With DFT (r2SCAN), we obtain for Sb at the [001] Σ13 (510) symmetric tilt grain boundary in bcc Mo (ground-state solute position, one solute per 0.76 nm² of boundary) a d_min(Sb-Mo) at the Sb solute of 2.97 Å, a QTAIM charge of the Sb solute of -0.46 e and a Voronoi cell volume of the Sb solute of 20.2 Å³.

With DFT (r2SCAN), we obtain for Sb-segregated Mo(110)/TiN(001) coincidence interface (energetically preferred site, 0.84 nm² of interface per solute atom, 12:10 surface cells matched at 26.2°, mismatch strain of -1.9% and -4.1% taken up by TiN) (remark: an idealized interface, with no sites tried inside the TiN) a d_min(Sb-Mo) at the Sb solute of 2.72 Å, a QTAIM charge of the Sb solute of -0.44 e and a Voronoi cell volume of the Sb solute of 18.0 Å³.